Calculated properties

Formula; Case; Functional; Remark; Result
an O vacancy near the interface of HfO2 on Ge(001); 3.4 Å into the amorphous HfO2 from interface 1, the upper (001) face of Ge against HfO2, at a site bonded to 3 Hf; DFT-HSE06; one site in one model; "net spin moment (charge state +2) 0.00 μB; shortest distance across the vacancy, Hf-Hf (charge state +2) 3.97 Å"
interstitial H near the interface of pseudomorphic In0.5Ga0.5As on InP(001); 3.4 Å into the InP from interface 1, bonded to 1 P at charge +1, bonded to 1 In at charge -1; DFT-HSE06; "one site in one model; its depth differs with its charge"; "net spin moment (charge state -1) 0.00 μB; length of the H atom's shortest bond, to In (charge state -1) 2.019 Å; intrinsic atomic orbital (IAO) charge of the H atom (charge state -1) -0.27 e"
substitutional Y on the B site (Y_B) in freestanding monolayer h-BN; -; DFT-HSE06; such sites, shapes and spins missed their lab check; "net spin moment (charge -1) 1 μB; distance from the Y atom to its nearest neighbour, N (charge -1) 2.14 Å; Bader charge of the Y atom (charge -1) 1.28 e"
As dangling bond backed by one each of As, Ga and In, with an O atom added, near the interface of Al₂O₃ on As-terminated In₀.₅Ga₀.₅As(001); 0.9 Å into the In0.5Ga0.5As from interface 1, the upper As-terminated (001) face of In0.5Ga0.5As against Al2O3; DFT-HSE06; "one site in one model; the passivant also bonds to other atoms"; "net spin moment (charge state +1) 0.00 μB; length of the O atom's shortest bond, to As (charge state +1) 1.704 Å; intrinsic atomic orbital (IAO) charge of the O atom (charge state +1) -0.76 e"
one F atom on free-standing graphene with a six-atom hole (one ring) whose 6 rim atoms each carry one F; at the transition state for passing through; RPBE-D3(0) on r2SCAN+rVV10 geometries; "changing places with one of the sheet's atoms may be far easier; changing places with one of the sheet's atoms is probably far easier; the spin state depends on the k-mesh"; net spin moment 0.91 μB
interfacial O-vacancy–NH complex at the a-HfO₂/1L-WSe₂ interface; 2.0 Å into the amorphous HfO2 from interface 1; HSE06+D3(BJ); "one site in one model; the passivant doesn't stay bonded at the defect"; net spin moment (charge state -2) 0.00 μB
an S vacancy with added H near the interface of amorphous HfO2 on monolayer MoS2; 1.5 Å into the monolayer MoS2 from interface 1; HSE06+D3(BJ); one site in one model; "net spin moment (charge state -2) 1 μB; length of the H atom's shortest bond, to Mo (charge state -2) 1.861 Å; intrinsic atomic orbital (IAO) charge of the H atom (charge state -2) -0.17 e; largest Hirshfeld spin of one atom, on Mo (charge state -2) 0.69 μB"
Si-site In complexed with H in the vicinity of the Si(001)–HfO₂ interface; 3.0 Å into the Si from interface 1, the upper (001) face of Si against HfO2; DFT-HSE06; "one site in one model; its depth differs with its charge"; "net spin moment (charge state +1) 1 μB; largest Hirshfeld spin of one atom, on Si (charge state +1) 0.13 μB"